Calculated properties

| formula | space group | case | method | remark | result |
|---|---|---|---|---|---|
| pyrite-type tin dioxide | - | molybdenum atom occupying a tin lattice site (MoSn), 12.5% Mo | DD-RSH-CAM | - | total magnetization of the cell 1.998 μB; largest local magnetic moment (spin contribution) 1.772 μB |
| Sc7NiI12 | R-3, No. 148 | neutral scandium-site vacancy (VSc) (10-fold site), 40-atom cell | r²SCAN+rVV10 | - | total magnetization of the cell 1 μB; largest local magnetic moment (spin contribution) 0.508 μB |
| beta-magnesium molybdate | - | lead atom occupying a molybdenum lattice site (PbMo) (site 1 of 2), 1 in 4 | WC | - | total magnetization of the cell 2 μB; largest local magnetic moment (spin contribution) 0.487 μB |
| Ag2Te3Mo3O16 | C2, No. 5 | neutral oxygen-site vacancy (VO) (site 3 of 8), 24-atom cell | mTASK | - | total magnetization of the cell 2.001 μB; largest local magnetic moment (spin contribution) 0.973 μB |
| AgC4NH3I | P-1, No. 2 | gallium atom occupying a carbon lattice site (GaC) (site 3 of 4), 1 in 16 | rVV10 | - | total magnetization of the cell 1 μB; largest local magnetic moment (spin contribution) 0.182 μB |
| Sr2PdO4 | Pbam, No. 55 | chlorine atom occupying an oxygen lattice site (ClO) (next to 1 Pd), 1 in 16 | r²SCAN+rVV10 | - | total magnetization of the cell 0.999 μB; largest local magnetic moment (spin contribution) 0.497 μB |
| M-yttrium niobate | - | zinc atom occupying a niobium lattice site (ZnNb), 1 in 4 | BLYP | - | total magnetization of the cell 3 μB; largest local magnetic moment (spin contribution) 0.745 μB |
| Cd7Se5Te2 | I-4m2 | neutral Cd-on-Te antisite, 28-atom cell | DFT (LDA) | doubtful: the moment doesn't fit the electron count, so bands are partly filled on this k-mesh | total magnetization of the cell 0.528 μB; largest local magnetic moment (spin contribution) 0.146 μB |
| CaV2O5 | Pmmn, No. 59 | iron atom occupying a calcium lattice site (Fe_Ca), 1 in 4 | LDA+U | not the ground state | total magnetization of the cell 12 μB; largest local magnetic moment (spin contribution) 3.703 μB |
| germanium diselenide (GeSe2) | I-42d, No. 122 | palladium atom occupying a germanium lattice site (PdGe), 1 in 16 | r²SCAN+rVV10 | - | total magnetization of the cell 2 μB; largest local magnetic moment (spin contribution) 0.471 μB |
| CuNi2TeO6 | R3 | Li substituting for Cu, 1 in 4 | DFT-HSE06 | doubtful | total magnetization of the cell 4 μB; largest local magnetic moment (spin contribution) 1.710 μB |
| ordered AlP0.25As0.75 | Pmn21, No. 31 | titanium atom occupying an aluminum lattice site (TiAl) (site 3 of 4), 1 in 16 | PBEsol+SOC | - | total magnetization of the cell 1.001 μB; largest local magnetic moment (spin contribution) 0.762 μB; max. abs. orbital moment on a single atom 0.020 μB |
| Lu2Si2O7 | C2/m | Ta substituting for Lu, 1 in 6 | BLYP | - | total magnetization of the cell 2 μB; largest local magnetic moment (spin contribution) 1.484 μB |
| 1T-tin disulfide | - | manganese atom occupying a tin lattice site (MnSn), 1 in 9 | PBEsol+SOC | - | total magnetization of the cell 2.999 μB; largest local magnetic moment (spin contribution) 2.934 μB; max. abs. orbital moment on a single atom 0.002 μB |
| K3TeH | Pm-3m, No. 221 | neutral potassium-site vacancy (VK), 40-atom cell | r²SCAN+D3(BJ)-ATM | - | total magnetization of the cell 1 μB; largest local magnetic moment (spin contribution) 0.107 μB |
| Fr2PtCl6 | Fm-3m, No. 225 | selenium atom occupying a chlorine lattice site (SeCl), 1 in 24 | BEEF-vdW | - | total magnetization of the cell 1 μB; largest local magnetic moment (spin contribution) 0.516 μB |